DFT results

osmium–thallium neutral-atom pair in isolation, lowest electronic state found, relative to the separated-atom limit | scalar-relativistic PBE0 (remark: not checked against measurements) | potential energy of interaction with the atoms 1 Å apart: 351.2 eV | potential energy of interaction with the atoms 1.1 Å apart: 223.9 eV
an isolated pair of neutral Re and Tl atoms, lowest electronic state found, relative to the separate atoms | scalar-relativistic ωB97M-V (remark: not checked against measurements) | potential energy of interaction with the atoms 0.45 Å apart: 7972.8 eV | potential energy of interaction with the atoms 0.5 Å apart: 5540.3 eV | potential energy of interaction with the atoms 0.6 Å apart: 2856.6 eV | potential energy of interaction with the atoms 0.7 Å apart: 1590.3 eV | potential energy of interaction with the atoms 0.8 Å apart: 925.2 eV | potential energy of interaction with the atoms 0.9 Å apart: 557.0 eV